Formula, Symmetry, Method, Remark, Result
KTlPb₂Cl₆, "R3, No. 146", LDA, -, directionally averaged hole effective mass (harmonic mean) 0.532 m_e
BaLi₂SiTe₃Se, "Cm, No. 8", PBEsol, -, directionally averaged hole effective mass (harmonic mean) 0.510 m_e
Pb₂CdS₃, "Cmcm, No. 63", PBEsol, -, directionally averaged hole effective mass (harmonic mean) 0.382 m_e
MgPb₂SnSe₄, "C2/m, No. 12", LDA, doubtful: the gap is so narrow that the bands may be inverted, directionally averaged hole effective mass (harmonic mean) 0.160 m_e
MgSiPBi, "I2₁2₁2₁, No. 24", BEEF-vdW, doubtful: the gap is so narrow that the bands may be inverted, directionally averaged hole effective mass (harmonic mean) 0.121 m_e
GaPbO3, P-31m, LAK, doubtful: the gap is so narrow that the bands may be inverted, directionally averaged hole effective mass (harmonic mean) 0.430 m_e
ordered PbSnTeS₀.₅Se₀.₅, "Cm, No. 8", GLLB-SC, doubtful, directionally averaged hole effective mass (harmonic mean) 0.151 m_e
ordered BaAl₁.₅Ga₀.₅Te₄, "P4̄2m, No. 111", r2SCAN, -, directionally averaged hole effective mass (harmonic mean) 0.671 m_e; maximum phonon frequency at Γ (simulation cell) 356.4 1/cm; mixing energy relative to BaAl₂Te₄ and BaGa₂Te₄ in the P4/nbm structure 0.198 meV/atom